Computed values

hydroxylated anatase TiO2(001) with 4.7×10¹⁴ cm⁻² terminal OH groups, reaction O-H* + TiCl4 → O-TiCl3* + HCl (first ligand exchange), 1.28 nm² cell; ωB97M-V//r2SCAN+rVV10 (remark: not checked against measurements; a more strongly bound state lies off this path); adsorption energy prior to reaction, negative for binding: -0.86 eV
clean Si(001)-2×1 at an in-plane strain of −3.0%, reaction Ge (adatom) + Si (top layer) → Ge (top layer) + Si (adatom) (an adatom's exchange into the top layer), 2.22 nm² cell; transition-state theory on HSE06-D3(BJ)//r2SCAN+rVV10 (remark: not checked against measurements; a spin crossing wasn't calculated; a structure isn't fully relaxed; its electronic state is in doubt); log10 of the rate coefficient for crossing the barrier, in s⁻¹, at 400 °C: 2.6; log10 of the rate coefficient for crossing the barrier, in s⁻¹, at 600 °C: 5.0; log10 of the rate coefficient for crossing the barrier, in s⁻¹, at 800 °C: 6.5; log10 of the rate coefficient for crossing the barrier, in s⁻¹, at 1000 °C: 7.6
interstitial O in amorphous In-Ga-Zn oxide (In:Ga:Zn = 2:1:3), mean over sites; HSE06 (remark: a learned potential made the glass; not checked against measurements, and a related check on crystals missed); (0/−2) transition level above the valence band: 1.44 eV
amorphous In-Ga-Zn oxide (In:Ga:Zn = 2:1:2), In atom (bonded to 5 O; 3.14 Å from the defect) at an O vacancy (charge +2; the missing O was bonded to 1 In and 3 Zn; nearest metals Zn at 1.8 Å, Zn at 2.7 Å, In at 3.1 Å, Zn at 3.5 Å and Ga at 3.6 Å); r2SCAN (remark: such values missed their lab check, which had only other elements; a learned potential made the glass; includes a lasting rearrangement of the glass); ¹¹⁵In C_Q: -372 MHz; EFG tensor asymmetry: 0.67
amorphous In-Ga oxide (In:Ga = 1:5), Ga atom (bonded to 4 O; to 5 O without the defect; 2.22 Å from the defect) at an O vacancy holding two H (charge +2; as one H on metal and a hydroxyl; the missing O was bonded to 3 Ga; nearest metals Ga at 2.0 Å, Ga at 2.2 Å, Ga at 2.6 Å, Ga at 3.2 Å and Ga at 3.4 Å); r2SCAN (remark: such values missed their lab check; a learned potential made the glass); NQCC C_Q for Ga-71: -22.8 MHz; EFG tensor asymmetry: 0.22
a-In2O3, O atom (neighbours In at 2.14 Å (which has 5 O), In at 2.16 Å (5 O), In at 2.18 Å (6 O), In at 2.24 Å (5 O)), defect-free, quenched sample 1, 1 eV broadening, energy scale calibrated to ZnO's measured peak; r2SCAN with half a core hole (remark: not checked against measurements; a learned potential made the glass); maximum cross-section σ_max of the 1st of 4 O K-edge absorption peaks: 1.08 Mb; O K-edge XAS peak cross-section (peak 2 of 4): 1.03 Mb; σ_peak (O K-edge XAS, peak 3 of 4): 0.43 Mb; O K-edge absorption cross section at the 4th of 4 peaks: 0.37 Mb
Al(111) with a terrace Cl coverage of 5.4 nm⁻², etch step *AlCl2 + *Cl → AlCl3(g) (the Al is an adatom, and takes Cl from the terrace), 1.10 nm² cell; transition-state theory on r2SCAN+rVV10 (remark: not checked against measurements; the products lie above the transition state); log10 of the rate coefficient for barrier crossing in s⁻¹ at 25 °C: 9.6; log10 of the rate coefficient for barrier crossing in s⁻¹ at 250 °C: 10.8; log10 of the rate coefficient for barrier crossing in s⁻¹ at 600 °C: 11.4
bare Ge(100), with buckled dimers (p(2×2)), surface Ge atom (bonded to 3 Ge, and to Hf of the adsorbate; 0.3 Å below the adsorbate-free surface's top heavy atom) beside the adsorbed product of the step HfCl4 → HfCl3* + Cl*, coverage 0.78 per nm²; r2SCAN+rVV10 (remark: the product may have lower forms); smallest bond length d(Ge–Ge): 2.46 Å; maximum Ge–Ge bond length: 2.56 Å; Ge–Hf bond length to the adsorbate: 2.63 Å
gas-phase reaction LaCp2(NH2) → LaCp2 + NH2; PBE0-D3(BJ) (remark: not checked against measurements); enthalpy of bond dissociation at 298 K: 379.2 kJ mol⁻¹; reaction entropy change at 298 K, 1 bar: 122 J/(mol K)
amorphous Si3N4 surface with 4.3 NH2 nm⁻² and 4.3 NH nm⁻², reaction N-H* + SiMe(NMe2)3 → N-SiMe(NMe2)2* + HNMe2 (SiMe(NMe2)3 = tris(dimethylamino)(methyl)silane), 1.16 nm² cell, gas at 10 Pa; transition-state theory on r2SCAN+rVV10 (remark: this method missed its lab check on sticking probabilities; its edge-sharing tetrahedra may be unusually reactive; one patch of a glass that a learned potential made; the slab has a lower form); activation energy for reaction out of the adsorbed state from the Arrhenius equation at 250 °C: 1.57 eV; base-10 logarithm of the Arrhenius A factor for reaction from the adsorbed precursor state in s⁻¹ at 250 °C: 10.7; log10 of the rate constant from the adsorbed state in s⁻¹ at 250 °C: -4.4; log10 of the rate constant of the reverse reaction in s⁻¹ at 250 °C: -7.1; log10 of the reaction probability per impingement at T = 250 °C: -16.1
zinc and silicon co-doped AlN, hexagonal BN-like polymorph with planarity enforced, 25% and 25% of cation sites respectively, stress-free, one quasi-random Al24Zn12Si12N48 cell; LDA (remark: the same calculation in HSE06 missed its lab check); calculated band gap Eg (counting any defect levels): 1.5 eV
amorphous In-Ga-Zn oxide (In:Ga:Zn = 1:1:2), Zn atom (bonded to 4 O at 1.92 to 2.01 Å), defect-free, quenched sample 2; LAK on r2SCAN geometries (remark: such values missed their lab check; a learned potential made the glass); zinc-67 quadrupolar coupling C_Q: 21.4 MHz